When the band of the symmetric C-H stretch of CH3 bonded to Si (one mode per cell) at the reacting site after the step SiH3CH3(g) → SiH2CH3* + H* (at an adatom and the nearest rest atom (bare Si and bare Si)) on clean Si(111)-2×2 with adatoms (slab model with a cell area of 1.5 nm²) is calculated with GGA-PBEsol (remark: not checked against measurements; the product may have lower forms), the surface-normal component of the infrared intensity per cell is 2.6 km/mol.